{"compound": "orthorhombic CoSn₃", "space_group": "#64", "method": "r²SCAN", "log moment slope with log volume": 4.67, "hydrostatic bulk modulus [GPa]": 46.9}
{"compound": "orthorhombic Fe₂Pt₃", "space_group": "#43", "method": "r²SCAN", "log moment slope with log volume": 0.39, "hydrostatic bulk modulus [GPa]": 216}
{"compound": "monoclinic CoTi₂Se₄", "space_group": "#12", "method": "r²SCAN", "log moment slope with log volume": 1.18, "hydrostatic bulk modulus [GPa]": 70.8}
{"compound": "orthorhombic Ir₂CoSi", "space_group": "#63", "method": "r²SCAN", "log moment slope with log volume": 1.02, "hydrostatic bulk modulus [GPa]": 246}
{"compound": "cubic La₇AgMn₈O₂₄", "space_group": "#221", "method": "r2SCAN+U", "log moment slope with log volume": 0.33, "hydrostatic bulk modulus [GPa]": 189}
{"compound": "monoclinic Ba₇Sr₄Ca", "space_group": "#12", "method": "r²SCAN", "log moment slope with log volume": 0.05, "hydrostatic bulk modulus [GPa]": 9.8}
{"compound": "tetragonal Y₄PdIn₃", "space_group": "#123", "method": "r²SCAN", "log moment slope with log volume": 0.93, "hydrostatic bulk modulus [GPa]": 67.7}
{"compound": "monoclinic Sc₃Fe₂Si₄", "space_group": "#12", "method": "r²SCAN", "log moment slope with log volume": 2.77, "hydrostatic bulk modulus [GPa]": 110}
{"compound": "orthorhombic V₃ZnC", "space_group": "#63", "method": "r²SCAN", "log moment slope with log volume": 18.6, "hydrostatic bulk modulus [GPa]": 178}
{"compound": "tetragonal La₁₂ScMg₃", "space_group": "#123", "method": "r²SCAN", "log moment slope with log volume": 5.03, "hydrostatic bulk modulus [GPa]": 26.9}
{"compound": "monoclinic CoAu₂Sn₄", "space_group": "#12", "method": "r²SCAN", "log moment slope with log volume": 5.05, "hydrostatic bulk modulus [GPa]": 80.4}
{"compound": "MnIr2", "space_group": "Cm", "method": "r²SCAN", "log moment slope with log volume": 0.91, "hydrostatic bulk modulus [GPa]": 251}